| Formula | System | Theory | Result |
|---|---|---|---|
| second transition state of Ge-Si bond rupture in the wet etching of SiGe by aqueous HF₂⁻ (cluster model Ge(OH)F₂-SiH₃) | 3 further explicit waters, etchant at 1 mol/L, associative path; at this point: Ge-F forms and H transfer | B3LYP-D4/C-PCM | Ge-Si distance (bond to the leaving group) 2.391 Å; magnitude of the imaginary frequency 86 cm-1; Ge-F distance (forming bond) 2.234 Å; angle between the forming bond and the bond to the leaving group 78 degrees |
| first transition state in the aqueous oxidation of the Ge-Si bond of GeH2-Si on an edge of a ten-atom cage cut from silicon and capped with H, as on a (100) face, with Si elsewhere (a cluster model of SiGe) by peracetic acid | 3 further explicit waters, etchant at 1 mol/L, multistep oxidation; at this point: Si-O forms | B3LYP-D4/C-PCM | Ge-Si distance (bond to the leaving group) 2.401 Å; magnitude of the imaginary frequency 59 cm-1 |
| first intermediate in the aqueous oxidation of the Ge-Si bond of Ge(SiH3)2(OH)-SiH3 (a cluster model of SiGe) by H2O2 with HCl | 3 further explicit waters, etchant at 1 mol/L, its parts already together, multistep oxidation; at this point: with the bond whole | B3LYP-D4/C-PCM | Ge-Si distance (bond to the leaving group) 2.395 Å |